PET-OMAD-S (machine-learned potential) predicts that GaAl<sub>5</sub>N<sub>3</sub>As<sub>3</sub> (P3m1) has a lowest Γ-point phonon frequency excluding acoustic modes (imaginary reported as negative) of 38.49 cm⁻¹.

r2SCAN gives Zn4S2SeTe (Pm) a lowest Γ-point phonon frequency excluding acoustic modes (imaginary reported as negative) of 49.73 cm⁻¹, an average high-frequency dielectric constant of 6.256 and a static refractive index n(0) averaged over directions of 2.501.

PBEsol gives ScNi<sub>2</sub>Ge<sub>2</sub> (I4/mmm) (in the unit cell of ScNi<sub>2</sub>Si<sub>2</sub>) a lowest Γ-point phonon frequency excluding acoustic modes (imaginary reported as negative) of 101.9 cm⁻¹.

HSE06 predicts that NbRhCu4 (F-43m) (at 9 GPa) has a lowest Γ-point phonon frequency excluding acoustic modes (imaginary reported as negative) of 94.48 cm⁻¹.

PET-OMat-S+D3(BJ) (machine-learned potential) gives 3R-InSe (under biaxial strain of -1.2% in the (0001) plane) a lowest Γ-point phonon frequency excluding acoustic modes (imaginary reported as negative) of 27.51 cm⁻¹.

PET-OMAD-S (machine-learned potential) predicts that B19 VPt (Pmma) (uniaxially strained by +1.5% along [001]) has a lowest Γ-point phonon frequency excluding acoustic modes (imaginary reported as negative) of 94.17 cm⁻¹.

r2SCAN gives Ag2Sn3 (P-3m1) a lowest Γ-point phonon frequency excluding acoustic modes (imaginary reported as negative) of 46.85 cm⁻¹.

PBEsol predicts that In4GaP2Sb3 (R3m) (+2.4% biaxial strain in the (0001) plane) has a lowest Γ-point phonon frequency excluding acoustic modes (imaginary reported as negative) of 27.02 cm⁻¹.

PET-MAD-S 1.6 (machine-learned potential) predicts that Ta<sub>2</sub>Nb<sub>2</sub>CN (P3m1) (under biaxial strain of +2% in the (0001) plane) has a lowest Γ-point phonon frequency excluding acoustic modes (imaginary reported as negative) of 48.34 cm⁻¹.

HSE03 gives MgYAlSn<sub>2</sub> (P3m1) (in the unit cell of MgYAlGe<sub>2</sub>) a lowest Γ-point phonon frequency excluding acoustic modes (imaginary reported as negative) of 103.5 cm⁻¹.

LDA gives Ga<sub>4</sub>SnSb<sub>2</sub>Te (I-42m) a lowest Γ-point phonon frequency excluding acoustic modes (imaginary reported as negative) of 50.40 cm⁻¹.

HSE06 predicts that CuHf<sub>2</sub>As<sub>3</sub> (P-4m2) has a lowest Γ-point phonon frequency excluding acoustic modes (imaginary reported as negative) of 60.40 cm⁻¹.

HISS+SOC predicts that BaZnOTe (P3m1) has a lowest Γ-point phonon frequency excluding acoustic modes (imaginary reported as negative) of 69.75 cm⁻¹.

PBEsol predicts that W5Mo4 (I4/mmm) (-3% biaxial strain in the (100) plane, other dimensions held) has a lowest Γ-point phonon frequency excluding acoustic modes (imaginary reported as negative) of 129.6 cm⁻¹.

HSE06 gives BaCu2As2 (P4/nmm) a lowest Γ-point phonon frequency excluding acoustic modes (imaginary reported as negative) of 67.67 cm⁻¹.

SOGGA gives CoPdAs (F-43m) (in the unit cell of RuPdAs) a lowest Γ-point phonon frequency excluding acoustic modes (imaginary reported as negative) of 174.9 cm⁻¹.